In₂GaNAs₂ in P3m1 was studied in GGA-PBEsol, where its elastic constant C33 equals 150.9 GPa and its elastic constant C44 equals 25.65 GPa.

Zr₃Si₃N₈ in R3 was studied in GGA-PBE, where its elastic constant C33 equals 360.2 GPa, its elastic constant C44 equals 65.67 GPa, its Poisson's ratio (Hill average) equals 0.333, its longitudinal speed of sound in a polycrystal equals 6.971 km/s, its transverse speed of sound in a polycrystal equals 3.489 km/s and its elastic Debye temperature equals 508.5 K.

LaPd₂Al₃ in P6/mmm was studied in r²SCAN, where its elastic constant C33 equals 210.9 GPa, its elastic constant C44 equals 58.59 GPa, its Poisson's ratio (Hill average) equals 0.281, its longitudinal speed of sound in a polycrystal equals 5.447 km/s, its transverse speed of sound in a polycrystal equals 3.004 km/s and its elastic Debye temperature equals 375.9 K.

BaPbZr2O6 in P4/mmm was studied in GGA-PBEsol, where its elastic constant C33 equals 324.8 GPa and its elastic constant C44 equals 70.41 GPa.

Within PBEsol+D3(BJ), Cd₂SeTe in R3m is found to have an elastic constant C33 of 78.27 GPa and an elastic constant C44 of 8.90 GPa.

Zr₃N in R3̄c was studied in GGA-PBEsol, where its elastic constant C33 equals 234.8 GPa and its elastic constant C44 equals 74.98 GPa.

Within GGA-PBE, LaSc₂S₄Cl in P4/mmm is found to have an elastic constant C33 of 76.02 GPa, an elastic constant C44 of 7.44 GPa, a Poisson's ratio (Hill average) of 0.370, a longitudinal speed of sound in a polycrystal of 5.261 km/s, a transverse speed of sound in a polycrystal of 2.387 km/s and an elastic Debye temperature of 261.3 K.

Within GGA-PBEsol, In3AlP4 in P-4m2 is found to have an elastic constant C33 of 99.86 GPa, an elastic constant C44 of 46.24 GPa, a Poisson's ratio (Hill average) of 0.290, a Vickers hardness (empirical estimate) of 5.285 GPa, a longitudinal speed of sound in a polycrystal of 5.255 km/s and a transverse speed of sound in a polycrystal of 2.860 km/s.

tetragonal AgGaS₂ was studied in GGA-PBEsol, where its elastic constant C33 equals 85.49 GPa, its elastic constant C44 equals 26.94 GPa, its Poisson's ratio (Hill average) equals 0.363, its longitudinal speed of sound in a polycrystal equals 4.606 km/s, its transverse speed of sound in a polycrystal equals 2.137 km/s and its elastic Debye temperature equals 260.0 K. In experiments on it, the C33 is 75.8 GPa (chalcopyrite, Brillouin scattering), the C44 is 24.1 GPa (tetragonal, single crystal, 298 K), the Poisson's ratio is 0.37 and the Debye temperature is 255 K (single crystal).

Within r²SCAN+D3(BJ), Cu₂InScO₄ in P3̄m1 (same cell size and shape as Cu₂InAlO₄) is found to have an elastic constant C33 of 548.5 GPa, an elastic constant C44 of 2.50 GPa and a Poisson's ratio (Hill average) of 0.433.

InGaN2 in P3m1 was studied in GGA-PBE, where its elastic constant C33 equals 284.8 GPa, its elastic constant C44 equals 59.13 GPa, its Poisson's ratio (Hill average) equals 0.285, its Vickers hardness (empirical estimate) equals 10.48 GPa, its longitudinal speed of sound in a polycrystal equals 6.035 km/s and its transverse speed of sound in a polycrystal equals 3.307 km/s.

InGa₂AlO₆ in R3 was studied in GGA-PBEsol, where its elastic constant C33 equals 314.3 GPa, its elastic constant C44 equals 77.72 GPa, its Poisson's ratio (Hill average) equals 0.309, its longitudinal speed of sound in a polycrystal equals 7.250 km/s, its transverse speed of sound in a polycrystal equals 3.811 km/s and its elastic Debye temperature equals 585.9 K.